First-principles data

r²SCAN run on La7Ti8MoSb8O48 (P312), (0001) surface finished: E_surf = 1.2 J/m2